Calculated properties

We ran HSEsol on a (110) slab of W2Co3Pt4 [#12] (10.3 Å slab) and found that its calculated VBM–CBM gap is 0.0 eV.
When the (10-10) surface of Pd5Sn [R32] (8.3 Å film) is calculated with DFT-HSE06, the calculated VBM–CBM gap is 0.0 eV.
We ran MS-B86bl on a (110) slab of AuNiSb [#216] (6.4 Å slab) and found that its calculated VBM–CBM gap is 0.0 eV.
In experiments on bulk Bi2Te2Se (R-3m), the band gap is 0.29 eV (maximum of Bi2Te3-Bi2Se3 alloy series, near this composition). We ran DFT-HSE06 on a (001) slab of Bi2Te2Se [#11] (11.9 Å slab) and found that its calculated VBM–CBM gap is 0.7 eV.
We ran DFT-HSE06 on a (010) slab of AgGa2Al3 [#12] (8.7 Å slab) and found that its calculated VBM–CBM gap is 0.0 eV.
When a (001) slab of ZrCoGe [#62] (10.7 Å slab) is calculated with DFT-HSE06, the calculated VBM–CBM gap is 0.0 eV.
When TiVWCo9 [#160] is calculated with PBEsol+DMFT, the calculated VBM–CBM gap is 0.0 eV.
We ran DFT-HSE06 on a (110) slab of half-Heusler VRuSb [#216] (8.4 Å slab) and found that its calculated VBM–CBM gap is 0.6 eV.